First-principles data

hydroxylated α-cristobalite SiO₂(101) (single silanols, 4.9 OH/nm²), band of the O-H stretch of weakly hydrogen-bonded OH bonded to Si (one mode per cell) at the reacting site before the step O-SiMe3* + SiH2Cl2 → O-SiH2Cl* + SiMe3Cl (earlier: SiMe3(NMe2) binds at O-H and loses NMe2 as HNMe2), lateral cell size 1.6 nm² / DFT (PBEsol) / mean length of the stretching bonds: 0.985 Å
β-Si₃N₄(0001) surface terminated with 6.0 NH₂ and 6.0 NH per nm², band of the free N-H stretch of hydrogen-bonded NH2 bonded to Hf and Si (one mode per cell) at the reacting site before the step N-HfCl2(NH2)* + NH3 → N-HfCl(NH2)2* + HCl (earlier: HfCl4 binds at N-H and loses Cl as HCl, then NH3 replaces the grafted group's Cl with NH2, releasing HCl), lateral cell size 1.5 nm² / rev-vdW-DF2 / mean length of the stretching bonds: 1.030 Å